Calculated properties

[r2SCAN+rVV10//rev-vdW-DF2] CoH(PF3)4(g) + 2 SiH3N(CH3)2(g) → CoSi2(s) + 2 HN(CH3)2(g) + 4 PF3(g) + 5/2 H2(g) (remark: this method missed its lab check, putting depositions too far uphill): ΔE_elec of reaction = 1.74 eV, ΔG at 200 °C with each gas at 1 bar = -2.11 eV, ΔG at 300 °C with each gas at 1 bar = -2.86 eV, ΔG at 400 °C with each gas at 1 bar = -3.60 eV
[r2SCAN+rVV10] GaN(0001) with 3 F per 4 outermost Ga atoms, after adsorbing 7.6 HF per nm², 1.05 nm² cell (remark: a rebuilt layer, which a real surface needn't reach; the polar slab has an unscreened field): average net charge from Bader analysis per added F atom coordinated by 2 Ga and located over 0.6 Å lower than at least one of them = -0.78 e, mean bond length d_F–Ga of an added F atom bound to 2 Ga with at least one of them over 0.6 Å higher than itself = 1.967 angstrom